Calculated properties

Calculations on Ge$_{2}$Rh$_{2}$Th in I4/mmm, No. 139 with DFT (r2SCAN) yield an average partial charge on thorium by Bader partitioning of 1.84 e, an average partial charge on rhodium by Bader partitioning of -0.68 e and an average partial charge on germanium by Bader partitioning of -0.24 e. With r2SCAN+rVV10, we obtain for C$_{6}$H$_{14}$CuN$_{2}$O$_{6}$ in P2$_{1}$, No. 4 a number of electrons in occupied 2p states per N atom of 3.8, a mean energy of the filled nitrogen 2p states measured from the valence band edge of -5.26 eV, a number of electrons in occupied 1s states per H atom of 0.5, a mean energy of the filled hydrogen 1s states measured from the valence band edge of -6.29 eV, a number of electrons in occupied 3d states per Cu atom of 9.3 and a mean energy of the filled copper 3d states measured from the valence band edge of -2.22 eV. With DFT (r2SCAN), we obtain for Li$_{4}$Se$_{4}$Sn in Pnma, No. 62 a hole effective mass along the c axis of 0.47 mₑ, an effective mass of holes in the b direction of 2.0 mₑ and an a-axis hole mass m$_{h}$,a of 2.3 mₑ. Calculations on Cu$_{2}$C$_{2}$N$_{3}$H$_{2}$Br$_{2}$ in C2/c, No. 15 with DFT (r2SCAN) yield a B/G ratio of 3.44, a speed of longitudinal sound waves of 3.22 km s⁻¹, a transverse elastic wave velocity v$_{t}$ of 1.48 km s⁻¹, a Debye velocity of 1.66 km s⁻¹, a T$_{D}$ of 203 K and a κ$_{ph}$,min of 0.58 W/m-K.